Within r2SCAN, HoAgGa (C2/m) is found to have a shear elastic modulus of 43 GPa and an elastic modulus of 112 GPa.

Hg3BeS4 (I-42m) was studied in r2SCAN, Reuss's bound at 300 K, where its Reuss bulk modulus KR at 300 K (r2SCAN) equals 64.8 GPa.

A (110)-oriented surface of B2 YRh was studied in r2SCAN, where its surface formation energy equals 1.41 J/m².

antiperovskite Sc3PbB was studied in r2SCAN, where its shear elastic modulus equals 72 GPa and its elastic modulus equals 169 GPa.

Within r2SCAN+rVV10, Ca2TeCl2 (P-3m1) is found to have an incompressibility of 41 GPa.

In the lab, GeS (Pnma) shows a density of 4.24 g/cm³ (orthorhombic) and a cohesive energy of 715 kJ/mol (heats of formation). orthorhombic GeS (Pnma) was studied in r2SCAN+rVV10, where its density ρ equals 4.12 g cm⁻³, its energy above the convex hull of competing phases equals 20 meV/atom and its atomisation energy per atom equals 3.85 eV/atom.

Within r2SCAN, GaSiO3 (P-31m) is found to have a calculated band gap of 4.34 eV.

Ti4GaAl5 (P4/m) (spin-orbit: if heavy) was studied in linear response in r2SCAN, where its dimensionless e-ph coupling constant equals 0.27.